At the r²SCAN+rVV10 level, one Ne atom in amorphous SiCN:H with a hydrogen content of 21 at.% (simulation cell Si$_{46}$N$_{32}$C$_{26}$H$_{28}$) (at one cell's lowest site, centred 2.34 Å from the nearest atom of the undisturbed glass, closest contact Ne to H 2.35 Å) (remark: not checked against measurements; the glass is a bond-switching model; bonds of the glass change; counted from a lower form of the glass) shows a solution energy (relative to the free gas, negative if bound) of -0.15 eV and a ZPE correction to the solution energy of 0.01 eV.

At the PBE0-D3(BJ) on r²SCAN+rVV10 geometries level, one H2O molecule in amorphous InGaZnO4 (at one cell's lowest site, centred 2.01 Å from the nearest atom of the undisturbed glass, closest contact H to O 1.46 Å) (remark: not checked against measurements; a learned potential made the glass; for the intact gas, which may also react with the glass) shows a solution energy (relative to the free gas, negative if bound) of -0.31 eV.

At the optB86b-vdW on r²SCAN geometries level, Na on Sc's site in Al3Sc (Pm-3m) (rich limits set by the pure elements or spontaneous vacancies, ignoring other compounds) (remark: not checked against measurements) shows a heat of solution of bulk sodium at the Al-rich limit of 0.56 eV and a heat of solution of bulk sodium at the Sc-rich limit of 2.48 eV.

At the optB86b-vdW on r²SCAN geometries level, Co on Al's site in CuAl2 (I4/mcm) (rich limits set by the pure elements or spontaneous vacancies, ignoring other compounds) (remark: not checked against measurements) shows a heat of solution of bulk cobalt at the Cu-rich limit of 0.54 eV and a heat of solution of bulk cobalt at the Al-rich limit of 0.78 eV.

At the HSE06 on r²SCAN geometries level, an added Ru atom in a-MgSiO$_{3}$ (charge -1, Fermi level at mid-gap, mean over cells' lowest sites) (remark: not checked against measurements; a learned potential made the glass) shows a solution energy relative to a free Ru atom of -0.52 eV.

At the PBE0-D3(BJ) on r²SCAN+rVV10 geometries level, one Kr atom in amorphous phase of Al$_{2}$O$_{3}$ (at one cell's lowest site, centred 2.48 Å from the nearest atom of the undisturbed glass, closest contact Kr to O 2.71 Å) (remark: not checked against measurements; a learned potential made the glass) shows a solution energy (relative to the free gas, negative if bound) of 1.12 eV.

At the r²SCAN+rVV10 on r²SCAN geometries level, an added Cu atom in a-Sc$_{2}$O$_{3}$ (charge 0, mean over cells' lowest sites) (remark: not checked against measurements; a learned potential made the glass; charge or spin leaves the guest in some cells) shows a solution energy relative to bulk Cu of 2.36 eV and a solution energy relative to a free Cu atom of -1.77 eV.

According to PBEsol on r²SCAN geometries, a Ru dopant on a B site ($\mathrm{Ru_{B}}$) in HfB$_{2}$ (No. 191) (rich limits set by the pure elements or spontaneous vacancies, ignoring other compounds) (remark: not checked against measurements; may not be converged with the cell's size) has a heat of solution of bulk ruthenium at the Hf-rich limit of 4.67 eV and a heat of solution of bulk ruthenium at the B-rich limit of 6.29 eV.

According to DFT-r2SCAN, an added Na atom in a-WN (relaxed from the largest voids, mean over sites) (remark: not checked against measurements; a learned potential made the glass) has a solution energy relative to bulk Na of -0.34 eV.

At the rev-vdW-DF2 on r²SCAN+rVV10 geometries level, one CO2 molecule in amorphous Si4O5N2 (at one cell's lowest site, centred 2.72 Å from the nearest atom of the undisturbed glass, closest contact C to O 2.74 Å) (remark: not checked against measurements; a learned potential made the glass; for the intact gas, which may also react with the glass) shows a solution energy (relative to the free gas, negative if bound) of -0.41 eV.

According to DFT-r2SCAN, a Cu dopant on a Si site ($\mathrm{Cu_{Si}}$) in MoSi$_{2}$ (No. 139) (remark: not checked against measurements; may not be converged with the cell's size) has a dissolution energy of Cu with elemental bulk Cu and Si as reference states of 1.44 eV.

According to RPBE on r²SCAN geometries, a Ge dopant on a Si site ($\mathrm{Ge_{Si}}$) in TiSi$_{2}$ (No. 70) (rich limits set by the pure elements or spontaneous vacancies, ignoring other compounds) (remark: not checked against measurements) has a heat of solution of bulk germanium at the Ti-rich limit of -0.44 eV and a heat of solution of bulk germanium at the Si-rich limit of 0.33 eV.

According to rev-vdW-DF2 on r²SCAN+rVV10 geometries, one NH3 molecule in amorphous carbon hydrogenated to 36 at.% H (model composition C$_{96}$H$_{54}$) (at one cell's lowest site, centred 2.12 Å from the nearest atom of the undisturbed glass, closest contact H to C 2.11 Å) (remark: not checked against measurements; the glass is a bond-switching model; for the intact gas, which may also react with the glass) has a solution energy (relative to the free gas, negative if bound) of -0.02 eV.

According to DFT-r2SCAN, a substitutional Ni dopant ($\mathrm{Ni_{W}}$) in W (No. 229) (remark: not checked against measurements) has a solution energy of Ni relative to bulk Ni of 1.26 eV.

At the rev-vdW-DF2 on r²SCAN+rVV10 geometries level, one CH4 molecule in amorphous SiN:H network in which H makes up 20% of the atoms (Si$_{44}$N$_{62}$H$_{26}$ cell) (at one cell's lowest site, centred 1.91 Å from the nearest atom of the undisturbed glass, closest contact H to H 1.91 Å) (remark: not checked against measurements; the glass is a bond-switching model) shows a solution energy (relative to the free gas, negative if bound) of 0.64 eV.

At the PBE0-D3(BJ) on r²SCAN+rVV10 geometries level, one Cl2 molecule in silicon oxycarbide (amorphous, 9 at% C, 0 at% H, model formula Si$_{42}$C$_{10}$O$_{64}$) (at one cell's lowest site, centred 3.26 Å from the nearest atom of the undisturbed glass, closest contact Cl to O 3.04 Å) (remark: not checked against measurements; the glass is a bond-switching model; for the intact gas, which may also react with the glass) shows a solution energy (relative to the free gas, negative if bound) of -0.64 eV.

According to DFT-r2SCAN, interstitial H in Hf (P63/mmc) (most stable site, H next to 4 Hf, H taken from H2 gas) has a solution energy E$_{sol}$ excluding zero-point energy of -0.44 eV and an E$_{sol}$ (with ZPE) of -0.34 eV.

At the DFT-r2SCAN level, an extra Mo atom in FSG dielectric (SiOF) (7% F) (charge +1, Fermi level at mid-gap, mean over cells' lowest sites) (remark: not checked against measurements; the glass is a bond-switching model) shows a solution energy relative to bulk Mo of 4.26 eV and a solution energy relative to a free Mo atom of -1.35 eV.

At the PBEsol on rescaled r²SCAN geometries level, a H interstitial ($\mathrm{H_{i}}$) in AuAl$_{2}$ (No. 225) (most stable site, H taken from H2 gas) (remark: not checked against measurements) shows a solution energy E$_{sol}$ excluding zero-point energy of 0.93 eV and an impurity solution energy after r2SCAN zero-point correction of 0.98 eV.

At the RPBE on r²SCAN geometries level, substitutional Au on the N site in cubic tungsten mononitride (Pm-3m, cubic) (chemical potentials bounded by the elemental phases or spontaneous vacancy formation, competing compounds not considered) (remark: not checked against measurements) shows a heat of solution of bulk gold at the W-rich limit of 4.42 eV and a heat of solution of bulk gold at the N-rich limit of 4.89 eV.

At the r²SCAN+rVV10 level, one CH4 molecule in amorphous SiBCN with 8% H (modelled as Si28B24N54C8H10) (at one cell's lowest site, centred 3.06 Å from the nearest atom of the undisturbed glass, closest contact H to B 2.61 Å) (remark: not checked against measurements; the glass is a bond-switching model; bonds of the glass change; for the intact gas, which may also react with the glass; counted from a lower form of the glass) shows a solution energy (relative to the free gas, negative if bound) of -0.34 eV and a ZPE correction to the solution energy of 0.06 eV.

At the DD-PBE0 on r²SCAN geometries level, a single Mg impurity atom in a bond-switched amorphous SiO$_{2}$ network at ordinary density (charge +2, Fermi level at mid-gap, mean over cells' lowest sites) (remark: not checked against measurements; the glass is a bond-switching model) shows a solution energy relative to a free Mg atom of -2.84 eV.

According to PBEsol on r²SCAN geometries, a Co dopant on a C site ($\mathrm{Co_{C}}$) in Mo$_{2}$C (No. 60) (rich limits set by the pure elements or spontaneous vacancies, ignoring other compounds) (remark: not checked against measurements) has a heat of solution of bulk cobalt at the Mo-rich limit of 3.41 eV and a heat of solution of bulk cobalt at the C-rich limit of 4.01 eV.

According to r²SCAN+rVV10 on r²SCAN geometries, an extra Ca atom in organosilicate glass (SiCOH) with CH2 as a quarter of its bridges (charge 0, mean over cells' lowest sites) (remark: not checked against measurements; the glass is a bond-switching model) has a solution energy relative to bulk Ca of -0.26 eV and a solution energy relative to a free Ca atom of -2.50 eV.